* tetragonal CuCaTeF [P4/nmm, no. 129]: DFT-r2SCAN density ρ 5.52 g cm⁻³, energy relative to the most stable decomposition products 49 meV per atom, atomization energy per atom 4.33 eV atom⁻¹
* cubic OsRe3V4 [Im-3m, no. 229]: DFT-PBEsol density ρ 14.64 g cm⁻³, density of states at the Fermi energy 0.54 per eV per atom